NbSi2 in P6222, vacancy-mediated migration of Mn, Nb-site substitutional–vacancy pair, vacancy also on the Nb site by PBEsol on r2SCAN geometries → μ(Mn) at the transition state 1.15 μ_B